Simulation summary

film of CsICl$_2$ (0001) [R-3m] on WSe$_2$ (0001) [P6$_3$/mmc] | r2SCAN+rVV10 | W$_{sep}$ 0.170 J m⁻² | minimum distance across the interface d$_{min}$ 3.34 angstrom | interface dipole barrier 0.244 eV
film of Na (110) [Im-3m] on TmTl (110) [Pm-3m] | r2SCAN+rVV10 | W$_{sep}$ 0.882 J m⁻² | minimum distance across the interface d$_{min}$ 3.17 angstrom | V$_{CPD}$ -0.957 eV
PdCu$_3$ (110) [Pm-3m] on top of AlGa$_3$N$_4$ (010) [Cm] [wurtzite (11-20)] | r2SCAN+rVV10 with HSE06 band edges (remark: this method failed a lab check: a barrier's change between two metals on one substrate) | E$_c$ − E$_F$ at the interface 1.63 eV | E$_F$ − E$_v$ at the interface 2.10 eV
film of AlAs (100) [F-43m] on Mg$_2$SiO$_4$ (101) [Pnma] | r2SCAN+rVV10 | W$_{sep}$ 1.97 J m⁻² | minimum distance across the interface d$_{min}$ 1.75 angstrom | interface dipole barrier 2.91 eV
P-3m1 TiTe2(0001) on Fm-3m Xe(111) | r2SCAN+rVV10 with HSE06 band edges (remark: this method failed a lab check: a barrier's change between two metals on one substrate) | E$_c$ − E$_F$ at the interface 3.88 eV | E$_F$ − E$_v$ at the interface 3.09 eV
film of NdScO$_3$ (101) [Pnma] on Ge (100) [Fd-3m], fit 3 | r2SCAN+rVV10 | W$_{sep}$ 1.57 J m⁻² | minimum distance across the interface d$_{min}$ 1.84 angstrom | interface dipole barrier -1.81 eV
junction between β-In$_{0.25}$Ga$_{1.75}$O$_3$ and β-Al$_{0.5}$In$_{0.5}$GaO$_3$, coherently strained to (001)-oriented β-Ga$_2$O$_3$ | a dielectric-dependent hybrid+SOC (remark: this method failed a lab check: barrier for holes) | barrier height for holes going from β-In$_{0.25}$Ga$_{1.75}$O$_3$ to β-Al$_{0.5}$In$_{0.5}$GaO$_3$ -0.165 eV
film of In (001) [I4/mmm] on Pd$_4$S (001) [P-42$_1$c] | r2SCAN+rVV10 | W$_{sep}$ 3.12 J m⁻² | minimum distance across the interface d$_{min}$ 2.55 angstrom | V$_{CPD}$ -0.825 eV
Cu (100) [Fm-3m] on top of Bi$_2$MgO$_6$ (100) [P4$_2$/mnm] | r2SCAN+rVV10 with HSE06 band edges (remark: this method failed a lab check: a barrier's change between two metals on one substrate) | E$_c$ − E$_F$ at the interface -1.04 eV | E$_F$ − E$_v$ at the interface 2.11 eV
film of LaRh (010) [Cmcm] on SrZn$_2$As$_2$ (10-11) [P-3m1] | r2SCAN+rVV10 (remark: this method failed a lab check: work of separation) | W$_{sep}$ 1.37 J m⁻²
film of Sc$_4$C$_3$ (100) [I-43d] on ZrGeO$_4$ (001) [I4$_1$/a] | r2SCAN+rVV10 | W$_{sep}$ 2.19 J m⁻² | minimum distance across the interface d$_{min}$ 1.87 angstrom | interface dipole barrier -1.57 eV
Pm-3m TmAu(110) on Fm-3m Au(100), fit 4 | r2SCAN+rVV10 | W$_{sep}$ 3.04 J m⁻² | minimum distance across the interface d$_{min}$ 2.78 angstrom | V$_{CPD}$ -1.51 eV
junction between β-Ga$_2$O$_3$ and β-In$_{0.25}$Ga$_{1.75}$O$_3$, coherently strained to (010)-oriented β-Ga$_2$O$_3$ | a dielectric-dependent hybrid+SOC | barrier height for electrons going from β-Ga$_2$O$_3$ to β-In$_{0.25}$Ga$_{1.75}$O$_3$ -0.237 eV | theoretical band gap of β-Ga$_2$O$_3$ 5.04 eV | theoretical band gap of β-In$_{0.25}$Ga$_{1.75}$O$_3$ 4.85 eV
P63/mmc TiSe(10-10) on I4/mmm Bi2O2Se(112) | r2SCAN+rVV10 with HSE06 band edges (remark: this method failed a lab check: a barrier's change between two metals on one substrate) | E$_c$ − E$_F$ at the interface -0.424 eV | E$_F$ − E$_v$ at the interface 1.37 eV
film of Au (111) [Fm-3m] on CaMoO$_4$ (101) [I4$_1$/a], fit 2 | r2SCAN+rVV10 | minimum distance across the interface d$_{min}$ 2.52 angstrom | interface dipole barrier 0.831 eV
P63/mmc Zr(10-11) on F-43m InP(110) | r2SCAN+rVV10 (remark: this method failed a lab check: work of separation) | W$_{sep}$ 3.08 J m⁻²